Computed values

Task: estimate the HSE06 hybrid DFT result for CaIn2SnO6 (#146) (-0.75% equibiaxial strain in (10-10)).
Answer: calculated band gap 3.39 eV

Q: What does r2SCAN meta-GGA give for Na2LiAgBe4Sb4 (#12) (remark: doubtful: this method may have relaxed the cell to another structure than the given one)?
A: The volume is 21.2 Å³ per atom.

Q: What does HSEsol give for Al2In2PAsSb2 (Fmm2) (-2% uniaxial strain along [100])?
A: The lowest optical phonon at the zone centre (negative if imaginary) is 63.28 cm⁻¹.

Task: estimate the PET-OMAD-S (machine-learned potential) result for Ca2AgY (#99).
Answer: lowest optical phonon at the zone centre (negative if imaginary) 89.15 cm⁻¹